Relaxed structures from a DFT study of B on Al's site next to Ca on Al's site in AlN (P63mc)

They can include metastable forms and reference structures, such as a clean host or a free molecule. Learned potentials proposed many of the starting structures, and made any amorphous part.

A periodic cell (Al148BCaN150, charge +1, net moment 2 μB), relaxed in r2SCAN:
300
Lattice="15.5355 0 0 -7.7677 13.4541 0 0 0 14.9367" pbc="T T T"
Al 9.358 1.729 0
Al 0.032 1.814 0.005
Al 12.49 1.816 0.013
Al -1.548 4.483 -0.001
Al 1.564 4.493 0
Al 10.881 4.478 0.003
Al -0.014 7.147 0.002
Al 3.123 7.171 0
Al 9.319 7.174 0
Al 4.618 9.926 0.009
Al 7.762 9.873 0.004
Al 6.261 12.598 0.014
B 3.641 12.863 0.146
N 3.458 12.76 1.58
N 1.556 9.608 1.83
N -0.348 12.759 1.783
N 0.027 1.809 1.901
N 3.113 1.802 1.898
N 6.191 1.831 1.886
N 9.337 1.768 1.897
N 12.49 1.856 1.9
N -1.542 4.489 1.897
N 1.564 4.486 1.898
N 4.67 4.485 1.896
N 7.781 4.481 1.898
N 10.883 4.484 1.902
N -0.021 7.132 1.897
N 3.137 7.136 1.896
N -3.11 7.17 1.899
N 6.222 7.182 1.898
N 9.324 7.175 1.899
N -4.662 9.864 1.9
N -1.551 9.865 1.894
N 4.654 9.886 1.899
N 7.773 9.87 1.903
N -6.202 12.565 1.896
N -3.15 12.567 1.888
N 6.296 12.577 1.901
Ca 1.585 11.744 2.281
Al 1.566 0.904 2.494
Al 4.651 0.908 2.493
Al 14.021 0.917 2.498
Al 7.736 1.006 2.529
Al 10.954 0.964 2.46
Al 0.012 3.599 2.493
Al 3.113 3.595 2.491
Al 6.215 3.619 2.498
Al 9.335 3.593 2.489
Al 12.45 3.621 2.504
Al -1.562 6.267 2.498
Al 1.56 6.277 2.487
Al 4.679 6.271 2.496
Al 7.774 6.282 2.489
Al 10.873 6.279 2.493
Al -0.009 8.914 2.498
Al 3.121 8.919 2.498
Al -3.114 8.957 2.49
Al 6.217 8.975 2.487
Al 9.321 8.964 2.493
Al -4.684 11.65 2.499
Al -1.661 11.626 2.526
Al 4.751 11.681 2.457
Al 7.804 11.658 2.504
N 1.561 0.898 4.392
N 4.667 0.898 4.39
N 7.768 0.902 4.398
N 10.888 0.883 4.354
N 13.993 0.903 4.391
N 0.005 3.592 4.393
N 3.114 3.59 4.39
N 6.22 3.589 4.393
N 9.327 3.579 4.386
N 12.432 3.591 4.398
N -1.556 6.275 4.396
N 1.558 6.281 4.389
N 4.669 6.278 4.394
N 7.77 6.277 4.389
N 10.874 6.276 4.391
N -3.108 8.968 4.389
N -0.005 8.964 4.396
N 3.111 8.967 4.394
N 6.213 8.976 4.386
N 9.32 8.968 4.391
N -4.661 11.66 4.394
N -1.56 11.659 4.4
N 4.653 11.679 4.354
N 7.773 11.661 4.397
N 1.552 11.672 4.548
Al 0.009 1.8 4.985
Al 3.11 1.799 4.983
Al 6.211 1.801 4.998
Al 9.336 1.787 4.981
Al 12.438 1.794 4.979
Al -1.548 4.485 4.99
Al 1.559 4.489 4.981
Al 4.664 4.488 4.987
Al 7.775 4.485 4.984
Al 10.878 4.485 4.986
Al -3.108 7.173 4.983
Al 0.001 7.17 4.985
Al 3.112 7.175 4.985
Al 6.217 7.18 4.982
Al 9.321 7.175 4.983
Al -4.662 9.863 4.984
Al -1.552 9.857 4.992
Al 1.553 9.869 4.996
Al 4.656 9.876 4.971
Al 7.768 9.866 4.985
Al -6.213 12.561 4.99
Al -3.115 12.561 4.995
Al -0.001 12.556 5.022
Al 3.108 12.557 5.019
Al 6.217 12.563 4.978
N 0.002 1.795 6.883
N 3.109 1.796 6.88
N 6.216 1.798 6.89
N 9.328 1.788 6.88
N 12.429 1.793 6.878
N -1.553 4.481 6.886
N 1.557 4.485 6.879
N 4.665 4.486 6.883
N 7.773 4.484 6.883
N 10.875 4.482 6.884
N -3.11 7.173 6.881
N -0.002 7.169 6.883
N 3.112 7.175 6.884
N 6.217 7.18 6.882
N 9.321 7.175 6.881
N 1.552 9.846 6.903
N -4.664 9.866 6.88
N -1.557 9.866 6.888
N 4.66 9.876 6.875
N 7.766 9.868 6.884
N -6.216 12.559 6.885
N -3.114 12.559 6.887
N -0.023 12.57 6.915
N 3.125 12.569 6.911
N 6.214 12.558 6.877
Al 1.55 11.657 7.442
Al 1.556 0.9 7.472
Al 4.659 0.9 7.474
Al 7.769 0.904 7.486
Al 10.882 0.901 7.487
Al 13.984 0.897 7.471
Al 0.004 3.589 7.471
Al 3.11 3.591 7.47
Al 6.217 3.594 7.475
Al 9.324 3.585 7.475
Al 12.43 3.586 7.473
Al -1.556 6.276 7.47
Al 1.556 6.279 7.469
Al 4.665 6.281 7.472
Al 7.768 6.28 7.473
Al 10.873 6.277 7.471
Al -3.113 8.966 7.469
Al -0.003 8.961 7.474
Al 3.112 8.969 7.475
Al 6.211 8.974 7.472
Al 9.318 8.968 7.471
Al -4.668 11.658 7.472
Al -1.565 11.659 7.482
Al 4.668 11.662 7.484
Al 7.765 11.661 7.472
N 1.555 0.899 9.37
N 4.66 0.9 9.37
N 7.773 0.904 9.388
N 10.878 0.896 9.383
N 13.982 0.897 9.375
N 0.003 3.589 9.37
N 3.11 3.591 9.369
N 6.217 3.592 9.373
N 9.322 3.581 9.377
N 12.428 3.581 9.375
N -1.559 6.274 9.368
N 1.556 6.279 9.367
N 4.664 6.281 9.371
N 7.766 6.278 9.374
N 10.87 6.274 9.37
N -3.118 8.964 9.366
N -0.009 8.962 9.372
N 3.114 8.973 9.379
N 6.208 8.975 9.376
N 9.315 8.968 9.37
N -4.67 11.658 9.369
N -1.567 11.657 9.379
N 1.544 11.657 9.36
N 4.66 11.663 9.381
N 7.76 11.663 9.374
Al -1.565 9.857 9.947
Al 1.547 9.861 9.94
Al 3.094 12.549 9.944
Al -0.007 12.554 9.943
Al 0.003 1.797 9.956
Al 3.106 1.799 9.957
Al 6.211 1.8 9.955
Al 9.333 1.793 9.973
Al 12.43 1.791 9.968
Al -1.553 4.481 9.956
Al 1.556 4.487 9.957
Al 4.662 4.489 9.957
Al 7.772 4.485 9.963
Al 10.875 4.483 9.96
Al -3.112 7.171 9.956
Al -0.003 7.166 9.951
Al 3.109 7.175 9.955
Al 6.214 7.18 9.962
Al 9.32 7.175 9.959
Al -4.668 9.864 9.956
Al 4.661 9.876 9.973
Al 7.764 9.868 9.959
Al -6.22 12.56 9.956
Al -3.121 12.56 9.951
Al 6.21 12.56 9.968
N -0.004 7.161 11.849
N -1.57 9.855 11.843
N 1.541 9.854 11.848
N -3.129 12.563 11.848
N 0.005 1.799 11.857
N 3.108 1.8 11.857
N 6.212 1.8 11.854
N 9.349 1.777 11.887
N 12.426 1.78 11.876
N -1.554 4.476 11.856
N 1.558 4.488 11.857
N 4.665 4.49 11.857
N 7.779 4.481 11.867
N 10.876 4.48 11.86
N -3.113 7.169 11.856
N 3.109 7.177 11.853
N 6.215 7.188 11.865
N 9.32 7.175 11.86
N -4.669 9.864 11.856
N 4.656 9.899 11.886
N 7.762 9.87 11.86
N 3.072 12.538 11.852
N -6.225 12.562 11.856
N -0.02 12.555 11.855
N 6.199 12.563 11.875
Al 1.557 0.901 12.443
Al 4.657 0.9 12.437
Al 7.767 0.906 12.412
Al 13.996 0.905 12.45
Al 0.006 3.593 12.444
Al 3.111 3.594 12.444
Al 6.216 3.595 12.441
Al 12.429 3.584 12.44
Al -1.559 6.271 12.439
Al 1.555 6.281 12.443
Al 4.663 6.284 12.443
Al 7.768 6.281 12.448
Al 10.871 6.274 12.446
Al -3.121 8.96 12.442
Al -0.019 8.953 12.417
Al 3.107 8.969 12.429
Al 9.313 8.968 12.446
Al -1.587 11.646 12.401
Al 1.527 11.642 12.415
Al -4.677 11.658 12.437
Al 7.76 11.662 12.44
Al 10.895 0.849 12.459
Al 9.332 3.579 12.454
Al 6.208 8.985 12.455
Al 4.627 11.699 12.461
N 1.567 0.901 14.345
N 4.668 0.898 14.343
N 7.774 0.921 14.31
N 0.01 3.599 14.345
N 3.117 3.595 14.346
N 6.222 3.598 14.34
N 12.429 3.58 14.34
N -1.566 6.268 14.338
N 1.559 6.288 14.346
N 4.67 6.284 14.34
N 7.767 6.278 14.35
N 10.867 6.268 14.347
N -0.043 8.936 14.311
N -3.125 8.959 14.345
N 3.125 8.97 14.319
N 9.308 8.968 14.348
N 1.301 11.518 14.343
N -1.623 11.639 14.3
N -4.683 11.654 14.338
N 7.759 11.663 14.34
N 10.969 0.722 14.399
N 14.019 0.918 14.351
N 9.348 3.538 14.359
N 6.184 9.017 14.358
N 4.556 11.831 14.399
Al -0.145 12.613 14.836
Al 3.115 1.804 14.934
Al 6.211 1.817 14.918
Al 4.669 4.494 14.932
Al 7.783 4.475 14.932
Al -3.115 7.166 14.934
Al 6.211 7.195 14.934
Al 1.538 9.722 14.935
Al -4.673 9.861 14.934
Al -1.573 9.851 14.922
Al -6.219 12.563 14.933
Al -3.15 12.56 14.921

A periodic cell (Al148BCaN150, net moment 1 μB), relaxed in r2SCAN:
300
Lattice="15.5355 0 0 -7.7677 13.4541 0 0 0 14.9367" pbc="T T T"
Al 9.351 1.722 0.008
Al 0.034 1.814 0.007
Al 3.12 1.801 0.003
Al 6.22 1.807 0.002
Al 12.487 1.817 0.014
Al -1.549 4.485 0.001
Al 1.566 4.493 0.003
Al 4.672 4.492 0
Al 10.878 4.477 0.006
Al -3.115 7.169 0
Al -0.015 7.152 0.005
Al 3.121 7.174 0.002
Al 9.318 7.174 0.001
Al 1.53 9.732 0.001
Al -4.671 9.863 0
Al 4.613 9.929 0.008
Al 7.762 9.874 0.006
Al -6.212 12.562 0.001
Al -3.135 12.556 0.005
Al -0.129 12.605 0.001
Al 6.263 12.598 0.014
B 3.65 12.871 0.143
N 3.491 12.779 1.571
N 1.553 9.593 1.821
N -0.238 12.694 1.821
N 0.028 1.811 1.903
N 3.113 1.803 1.9
N 6.192 1.845 1.897
N 9.335 1.774 1.899
N 12.493 1.863 1.901
N -1.544 4.49 1.899
N 1.564 4.486 1.9
N 4.669 4.49 1.899
N 7.778 4.487 1.899
N 10.879 4.486 1.904
N -0.026 7.128 1.9
N 3.14 7.131 1.897
N -3.114 7.171 1.901
N 6.221 7.184 1.899
N 9.321 7.176 1.9
N -4.668 9.863 1.901
N -1.558 9.864 1.895
N 4.65 9.889 1.899
N 7.771 9.87 1.904
N -6.205 12.563 1.899
N -3.161 12.559 1.9
N 6.306 12.579 1.901
Ca 1.66 11.722 2.34
Al 1.57 0.902 2.493
Al 4.663 0.9 2.485
Al 7.72 0.927 2.491
Al 14.02 0.92 2.496
Al 10.948 0.971 2.453
Al 0.012 3.6 2.493
Al 3.117 3.594 2.49
Al 6.213 3.608 2.496
Al 9.326 3.584 2.487
Al 12.447 3.624 2.504
Al -1.564 6.27 2.498
Al 1.557 6.279 2.485
Al 4.677 6.268 2.496
Al 7.771 6.281 2.489
Al 10.87 6.28 2.493
Al -0.011 8.924 2.489
Al 3.109 8.914 2.491
Al -3.11 8.968 2.489
Al 6.213 8.976 2.487
Al 9.32 8.965 2.493
Al -4.674 11.656 2.498
Al -1.599 11.675 2.489
Al 4.761 11.687 2.453
Al 7.808 11.659 2.504
N 1.559 0.898 4.394
N 4.664 0.899 4.39
N 7.765 0.902 4.392
N 10.889 0.881 4.353
N 13.992 0.903 4.392
N 0.003 3.592 4.394
N 3.113 3.591 4.391
N 6.218 3.594 4.396
N 9.326 3.582 4.387
N 12.43 3.592 4.4
N -1.559 6.274 4.397
N 1.556 6.281 4.39
N 4.668 6.279 4.396
N 7.768 6.279 4.39
N 10.871 6.277 4.393
N -3.112 8.967 4.39
N -0.005 8.962 4.395
N 3.11 8.965 4.392
N 6.211 8.977 4.387
N 9.318 8.968 4.393
N -4.668 11.658 4.397
N -1.563 11.66 4.395
N 4.653 11.681 4.353
N 7.772 11.66 4.4
N 1.562 11.665 4.605
Al 0.009 1.8 4.985
Al 3.113 1.797 4.979
Al 6.216 1.798 4.983
Al 9.326 1.782 4.967
Al 12.434 1.794 4.977
Al -1.55 4.486 4.989
Al 1.559 4.489 4.979
Al 4.665 4.488 4.985
Al 7.772 4.484 4.982
Al 10.874 4.484 4.984
Al -3.11 7.175 4.982
Al -0.001 7.173 4.981
Al 3.111 7.176 4.983
Al 6.216 7.181 4.982
Al 9.32 7.175 4.983
Al -4.663 9.865 4.982
Al -1.553 9.867 4.977
Al 1.55 9.864 5.005
Al 4.652 9.877 4.967
Al 7.766 9.866 4.984
Al -6.212 12.56 4.989
Al -3.11 12.558 4.981
Al -0.004 12.556 5.005
Al 3.111 12.56 5.033
Al 6.217 12.563 4.977
N 0.002 1.795 6.884
N 3.108 1.797 6.88
N 6.214 1.8 6.884
N 9.329 1.789 6.874
N 12.43 1.795 6.877
N -1.553 4.481 6.886
N 1.556 4.485 6.88
N 4.663 4.487 6.884
N 7.772 4.485 6.883
N 10.874 4.483 6.884
N -3.111 7.172 6.881
N -0.004 7.166 6.881
N 3.112 7.173 6.884
N 6.216 7.18 6.883
N 9.32 7.175 6.882
N 1.552 9.835 6.911
N -4.666 9.865 6.881
N -1.558 9.864 6.881
N 4.66 9.876 6.874
N 7.765 9.867 6.884
N -6.218 12.56 6.886
N -3.117 12.559 6.881
N -0.028 12.572 6.911
N 3.135 12.573 6.922
N 6.215 12.558 6.877
Al 1.548 11.657 7.421
Al 1.557 0.9 7.471
Al 4.661 0.899 7.467
Al 7.767 0.904 7.476
Al 10.881 0.905 7.487
Al 13.983 0.898 7.47
Al 0.004 3.59 7.471
Al 3.11 3.59 7.469
Al 6.216 3.591 7.471
Al 9.322 3.582 7.471
Al 12.429 3.586 7.471
Al -1.557 6.276 7.468
Al 1.555 6.279 7.467
Al 4.664 6.279 7.471
Al 7.768 6.279 7.473
Al 10.872 6.277 7.471
Al -3.112 8.967 7.466
Al -0.007 8.96 7.472
Al 3.112 8.966 7.476
Al 6.209 8.974 7.471
Al 9.318 8.968 7.471
Al -4.665 11.659 7.468
Al -1.566 11.66 7.472
Al 4.67 11.662 7.487
Al 7.766 11.662 7.471
N 1.545 11.656 9.346
N 1.556 0.9 9.37
N 4.661 0.899 9.366
N 7.773 0.906 9.379
N 10.877 0.899 9.383
N 13.983 0.898 9.374
N 0.003 3.589 9.37
N 3.11 3.59 9.369
N 6.217 3.591 9.371
N 9.322 3.581 9.375
N 12.428 3.582 9.374
N -1.56 6.273 9.367
N 1.555 6.278 9.366
N 4.664 6.28 9.371
N 7.766 6.278 9.374
N 10.87 6.274 9.371
N -3.118 8.963 9.364
N -0.012 8.96 9.369
N 3.117 8.97 9.379
N 6.208 8.974 9.375
N 9.315 8.968 9.371
N -4.669 11.658 9.367
N -1.568 11.655 9.369
N 4.663 11.662 9.383
N 7.762 11.663 9.374
Al -1.565 9.86 9.947
Al 1.546 9.863 9.933
Al 3.091 12.549 9.938
Al -0.007 12.553 9.933
Al 0.004 1.797 9.957
Al 3.11 1.797 9.958
Al 6.213 1.796 9.956
Al 9.329 1.79 9.974
Al 12.429 1.79 9.969
Al -1.553 4.482 9.956
Al 1.557 4.487 9.958
Al 4.663 4.487 9.958
Al 7.771 4.483 9.962
Al 10.874 4.482 9.96
Al -3.112 7.172 9.956
Al -0.004 7.167 9.951
Al 3.108 7.174 9.956
Al 6.214 7.18 9.962
Al 9.319 7.175 9.96
Al -4.666 9.865 9.956
Al 4.661 9.875 9.974
Al 7.764 9.868 9.96
Al -6.217 12.56 9.956
Al -3.117 12.559 9.951
Al 6.211 12.56 9.969
N -0.005 7.16 11.847
N -1.57 9.858 11.841
N 1.541 9.852 11.836
N 3.073 12.538 11.845
N -3.124 12.562 11.847
N -0.019 12.554 11.836
N 0.007 1.798 11.857
N 3.111 1.798 11.858
N 6.215 1.796 11.853
N 9.347 1.775 11.885
N 12.427 1.78 11.874
N -1.554 4.476 11.856
N 1.559 4.487 11.858
N 4.666 4.488 11.857
N 7.778 4.48 11.865
N 10.875 4.479 11.86
N -3.113 7.17 11.855
N 3.109 7.176 11.853
N 6.215 7.188 11.865
N 9.319 7.175 11.86
N -4.669 9.865 11.855
N 4.657 9.898 11.885
N 7.763 9.87 11.86
N -6.222 12.561 11.856
N 6.202 12.564 11.874
Al 1.561 0.9 12.446
Al 4.663 0.897 12.445
Al 7.767 0.893 12.429
Al 0.006 3.593 12.446
Al 3.113 3.592 12.447
Al 6.218 3.588 12.446
Al 12.428 3.583 12.442
Al -1.559 6.272 12.441
Al 1.554 6.281 12.445
Al 4.662 6.282 12.446
Al 7.767 6.279 12.45
Al 10.871 6.274 12.447
Al -3.117 8.964 12.445
Al -0.019 8.955 12.418
Al 3.103 8.971 12.429
Al 9.315 8.969 12.447
Al 1.522 11.643 12.411
Al -4.669 11.659 12.441
Al -1.576 11.651 12.418
Al 7.763 11.663 12.442
Al 10.891 0.847 12.459
Al 13.996 0.906 12.451
Al 9.33 3.574 12.457
Al 6.207 8.985 12.457
Al 4.626 11.7 12.459
N 1.568 0.901 14.346
N 4.67 0.897 14.347
N 7.776 0.91 14.317
N 0.01 3.599 14.346
N 3.117 3.594 14.347
N 6.222 3.594 14.341
N 12.428 3.582 14.34
N -1.567 6.267 14.339
N 1.558 6.287 14.347
N 4.67 6.283 14.341
N 7.766 6.278 14.35
N 10.867 6.268 14.348
N -0.046 8.931 14.307
N -3.126 8.959 14.345
N 3.123 8.971 14.317
N 9.307 8.968 14.348
N 1.298 11.513 14.313
N -1.61 11.64 14.307
N -4.678 11.655 14.339
N 7.762 11.664 14.34
N 10.973 0.727 14.392
N 14.02 0.919 14.352
N 9.347 3.538 14.358
N 6.184 9.017 14.358
N 4.562 11.831 14.392
Al 7.781 4.471 14.935
Al 6.209 7.194 14.935
Al -1.569 9.858 14.93

A periodic cell (Al148BCaN150, charge -1), relaxed in r2SCAN:
300
Lattice="15.5355 0 0 -7.7677 13.4541 0 0 0 14.9367" pbc="T T T"
Al 9.349 1.704 0.002
Al 0.03 1.812 0.008
Al 3.12 1.799 0.003
Al 6.225 1.792 0.001
Al 12.477 1.805 0.016
Al -1.552 4.483 0.002
Al 1.564 4.495 0.003
Al 4.67 4.491 0
Al 10.876 4.471 0.005
Al -3.115 7.168 0
Al -0.016 7.161 0.004
Al 3.11 7.187 0.001
Al 9.316 7.173 0.001
Al -4.672 9.865 0
Al 4.596 9.937 0.002
Al 7.756 9.876 0.005
Al -6.216 12.561 0.002
Al -3.129 12.552 0.004
Al 6.247 12.596 0.016
B 3.581 12.831 0.133
N 3.516 12.794 1.583
N 1.547 9.574 1.806
N -0.257 12.699 1.806
N 0.029 1.812 1.904
N 3.111 1.803 1.901
N 6.188 1.848 1.897
N 9.336 1.772 1.898
N 12.498 1.872 1.905
N -1.544 4.491 1.9
N 1.563 4.485 1.901
N 4.668 4.49 1.899
N 7.777 4.486 1.899
N 10.878 4.486 1.905
N -0.03 7.122 1.901
N 3.14 7.127 1.897
N -3.117 7.17 1.902
N 6.219 7.184 1.899
N 9.319 7.175 1.9
N -4.672 9.862 1.902
N -1.564 9.861 1.894
N 4.648 9.892 1.898
N 7.77 9.869 1.905
N -6.205 12.563 1.9
N -3.17 12.559 1.901
N 6.316 12.58 1.905
Ca 1.663 11.724 2.229
Al 10.955 0.967 2.448
Al 4.76 11.696 2.448
Al 1.569 0.901 2.492
Al 4.664 0.898 2.482
Al 7.719 0.918 2.477
Al 14.019 0.919 2.493
Al 0.011 3.601 2.492
Al 3.116 3.594 2.489
Al 6.212 3.606 2.494
Al 9.325 3.577 2.483
Al 12.447 3.626 2.504
Al -1.566 6.27 2.497
Al 1.555 6.283 2.482
Al 4.675 6.269 2.494
Al 7.769 6.28 2.487
Al 10.868 6.279 2.492
Al -0.009 8.925 2.476
Al 3.1 8.918 2.477
Al -3.11 8.969 2.485
Al 6.206 8.979 2.483
Al 9.318 8.965 2.492
Al -4.675 11.655 2.497
Al -1.598 11.676 2.476
Al 7.809 11.659 2.504
N 1.559 0.898 4.395
N 4.663 0.899 4.389
N 7.764 0.905 4.385
N 10.892 0.888 4.352
N 13.994 0.905 4.392
N 0.003 3.593 4.395
N 3.112 3.592 4.392
N 6.217 3.595 4.396
N 9.325 3.583 4.386
N 12.431 3.595 4.401
N -1.561 6.275 4.398
N 1.556 6.281 4.389
N 4.667 6.279 4.396
N 7.767 6.279 4.39
N 10.87 6.277 4.393
N -3.114 8.966 4.389
N -0.008 8.962 4.389
N 3.111 8.964 4.385
N 6.211 8.977 4.386
N 9.316 8.967 4.393
N -4.668 11.657 4.398
N -1.565 11.659 4.389
N 4.66 11.681 4.352
N 7.774 11.66 4.401
N 1.565 11.668 4.55
Al 0.009 1.8 4.983
Al 3.114 1.797 4.978
Al 6.218 1.795 4.979
Al 9.326 1.78 4.96
Al 12.434 1.794 4.974
Al -1.551 4.487 4.989
Al 1.559 4.491 4.978
Al 4.665 4.488 4.984
Al 7.772 4.483 4.979
Al 10.872 4.484 4.983
Al -3.111 7.176 4.98
Al -0.001 7.178 4.977
Al 3.109 7.18 4.979
Al 6.214 7.182 4.979
Al 9.318 7.175 4.982
Al -4.663 9.864 4.98
Al -1.552 9.868 4.97
Al 1.55 9.874 4.977
Al 4.65 9.879 4.96
Al 7.765 9.866 4.983
Al -6.211 12.56 4.989
Al -3.107 12.556 4.977
Al 0.004 12.552 4.977
Al 3.105 12.557 5.007
Al 6.216 12.563 4.974
N 0.002 1.796 6.884
N 3.108 1.797 6.879
N 6.215 1.799 6.882
N 9.328 1.789 6.87
N 12.43 1.796 6.876
N -1.553 4.482 6.887
N 1.556 4.485 6.879
N 4.663 4.487 6.884
N 7.772 4.485 6.882
N 10.873 4.483 6.884
N -3.112 7.173 6.881
N -0.004 7.169 6.879
N 3.111 7.175 6.882
N 6.216 7.18 6.882
N 9.319 7.175 6.882
N 1.552 9.842 6.891
N -4.666 9.865 6.881
N -1.558 9.865 6.878
N 4.659 9.876 6.87
N 7.765 9.867 6.884
N -6.217 12.56 6.887
N -3.116 12.559 6.879
N -0.023 12.57 6.891
N 3.131 12.572 6.903
N 6.216 12.559 6.876
Al 1.548 11.658 7.42
Al 1.557 0.9 7.471
Al 4.663 0.897 7.465
Al 7.769 0.896 7.471
Al 10.879 0.9 7.481
Al 13.982 0.898 7.47
Al 0.003 3.59 7.471
Al 3.109 3.59 7.469
Al 6.216 3.589 7.47
Al 9.322 3.579 7.469
Al 12.428 3.586 7.471
Al -1.556 6.278 7.468
Al 1.554 6.281 7.465
Al 4.662 6.281 7.47
Al 7.766 6.279 7.472
Al 10.872 6.277 7.471
Al -3.109 8.969 7.465
Al -0.002 8.966 7.468
Al 3.106 8.972 7.471
Al 6.206 8.975 7.469
Al 9.318 8.969 7.471
Al -4.663 11.66 7.468
Al -1.558 11.662 7.468
Al 4.664 11.664 7.481
Al 7.765 11.662 7.471
N 1.546 11.657 9.337
N 1.555 0.9 9.37
N 4.66 0.899 9.364
N 7.773 0.9 9.375
N 10.877 0.896 9.376
N 13.982 0.898 9.373
N 0.002 3.589 9.37
N 3.109 3.59 9.369
N 6.216 3.59 9.37
N 9.321 3.58 9.373
N 12.427 3.582 9.373
N -1.559 6.275 9.366
N 1.554 6.279 9.364
N 4.663 6.281 9.37
N 7.764 6.278 9.374
N 10.87 6.275 9.371
N -3.117 8.965 9.363
N -0.007 8.965 9.367
N 3.112 8.974 9.375
N 6.207 8.974 9.373
N 9.314 8.968 9.371
N -4.668 11.659 9.366
N -1.562 11.658 9.367
N 4.66 11.664 9.376
N 7.761 11.663 9.373
Al 0.002 1.796 9.959
Al 3.111 1.796 9.959
Al 6.216 1.792 9.956
Al 9.328 1.786 9.974
Al 12.425 1.788 9.969
Al -1.554 4.483 9.957
Al 1.556 4.488 9.959
Al 4.663 4.487 9.958
Al 7.77 4.481 9.963
Al 10.873 4.48 9.961
Al -3.111 7.174 9.957
Al -0.003 7.173 9.953
Al 3.106 7.179 9.956
Al 6.212 7.181 9.963
Al 9.318 7.175 9.961
Al -4.665 9.865 9.957
Al -1.561 9.863 9.95
Al 1.546 9.876 9.956
Al 4.656 9.878 9.974
Al 7.762 9.868 9.961
Al 0.004 12.547 9.956
Al 3.085 12.545 9.954
Al -6.217 12.559 9.957
Al -3.111 12.557 9.953
Al 6.206 12.559 9.969
N -0.006 7.162 11.845
N -1.571 9.857 11.84
N 3.072 12.538 11.846
N -3.123 12.561 11.845
N 0.006 1.798 11.858
N 3.11 1.798 11.857
N 6.214 1.795 11.851
N 9.345 1.776 11.88
N 12.426 1.781 11.872
N -1.556 4.477 11.856
N 1.558 4.487 11.857
N 4.665 4.488 11.856
N 7.777 4.479 11.865
N 10.873 4.479 11.86
N -3.115 7.169 11.855
N 3.107 7.176 11.851
N 6.213 7.187 11.865
N 9.318 7.174 11.86
N -4.67 9.864 11.855
N 1.542 9.864 11.852
N 4.657 9.897 11.88
N 7.761 9.869 11.86
N -0.009 12.55 11.852
N -6.223 12.561 11.856
N 6.201 12.563 11.872
Al 1.559 0.9 12.447
Al 4.664 0.894 12.447
Al 7.768 0.886 12.437
Al 0.004 3.593 12.447
Al 3.112 3.591 12.448
Al 6.217 3.584 12.448
Al 12.427 3.581 12.445
Al -1.558 6.274 12.445
Al 1.552 6.285 12.447
Al 4.658 6.284 12.448
Al 10.871 6.273 12.449
Al -3.115 8.966 12.447
Al -0.015 8.962 12.433
Al 3.097 8.977 12.437
Al 9.314 8.97 12.449
Al -4.667 11.66 12.445
Al -1.568 11.652 12.433
Al 7.76 11.664 12.445
Al 10.888 0.84 12.467
Al 13.992 0.904 12.454
Al 9.329 3.569 12.459
Al 7.765 6.278 12.451
Al 6.201 8.987 12.459
Al 1.533 11.65 12.549
Al 4.617 11.701 12.467
N 1.566 0.901 14.347
N 4.664 0.897 14.347
N 7.77 0.906 14.317
N 0.009 3.598 14.347
N 3.115 3.593 14.348
N 6.219 3.59 14.342
N 12.427 3.579 14.342
N -1.57 6.261 14.34
N 1.555 6.283 14.347
N 4.664 6.283 14.342
N 10.864 6.266 14.349
N -0.054 8.919 14.311
N -3.131 8.956 14.345
N 3.115 8.969 14.317
N 9.304 8.968 14.349
N -1.625 11.641 14.311
N -4.685 11.656 14.34
N 7.758 11.665 14.342
N 10.973 0.738 14.394
N 14.02 0.92 14.353
N 9.344 3.536 14.359
N 7.762 6.276 14.351
N 6.18 9.017 14.359
N 1.431 11.59 14.405
N 4.571 11.826 14.394
Al 7.779 4.466 14.934
Al 6.203 7.196 14.934
Al 1.513 9.814 14.905
Al -1.564 9.861 14.923
Al -0.067 12.549 14.905
